DFT results

copper beryllium gallium selenide (CuBeGaSe3) [Cm]; DFT-HSE06; energy of formation: -0.7 eV/atom
titanium zinc oxide (Ti3ZnO) [Pm-3m]; DFT-r2SCAN; density: 5.47 g/cm³; energy above competing phases: 66 meV/atom; cohesive energy: 4.91 eV/atom; states at Fermi level: 0.40 per eV per atom
intermetallic LaRhIn [P-62m], (10-10)-oriented surface; DFT-r2SCAN; work function: 2.8 eV
gallium aluminum arsenide (Ga7AlAs8) [F-43m]; r²SCAN+rVV10; elongation of the equilibrium shape: 1; flatness of the equilibrium shape: 1; mean surface energy of the equilibrium shape: 0.889 J/m²; formation energy of a 5 nm particle: -0.296 eV per atom; sphericity of the equilibrium shape: 0.92
lanthanum zirconium germanide (La2Zr3Ge4) [Pnma]; DFT-r2SCAN; theoretical band gap: 0.0 eV
calcium aluminum arsenide (Ca3Al2As4) [C2/c], carriers: holes; DFT-HSE06; hole mass in HSE06, in the lightest direction: 0.16 mₑ; hole mass in HSE06, in the heaviest direction: 0.72 mₑ; density-of-states mass of the holes in HSE06: 0.37 mₑ; assured density-of-states mass of the holes in HSE06: 0.37 mₑ; complexity factor of the holes in HSE06: 1.2; assured complexity factor of the holes in HSE06: 1.2
monoclinic GeP [C2/m], N interstitial (N_i); the study of a defect (r²SCAN+rVV10, against HSE06's band edges); defect's formation energy in mid-gap, under the growth that favours it: 2.28 eV; interstitial's formation energy in mid-gap, from its element: 1.25 eV
lanthanum lutetium copper oxide (La3LuCu28O48) [Fm-3]; r²SCAN+U; bulk modulus: 201 GPa
intermetallic Y6Fe2In [Immm], (100)-oriented surface; DFT-r2SCAN (remark: on (100), next to In and Y); energy of H2's fragments side by side in r2SCAN: -1.19 eV
barium tin oxide (Ba9Sn3O2) [P-3m1]; DFT-r2SCAN (remark: the magnetic order is undecided); largest atomic moment: 0.03 μB; magnetisation: 0.03 T; size of the spin polarisation at Fermi level: 2 %
Zn2Si2SbAs3 [C2]; r²SCAN+rVV10; volume: 23 Å³/atom
magnesium mercury sulfide (MgHgS2) [P-4m2], (001)-oriented surface; r²SCAN+rVV10; semilocal electron affinity: 4.71 eV; semilocal ionisation energy: 6.22 eV
In2SeS2 [I41/amd], (001)-oriented surface; DFT-r2SCAN; surface energy: 0.2 J/m2
InCuSiSe4 [I-4], (100)-oriented surface; r²SCAN+rVV10; ionization energy: 5.7 eV
hafnium aluminum carbide (Hf4AlC3) [P63/mmc]; DFT-r2SCAN; shear modulus: 144 GPa; Young's modulus: 340 GPa
intermetallic TaSn2 [Fddd], (010)-oriented surface; DFT-r2SCAN; work function: 4.2 eV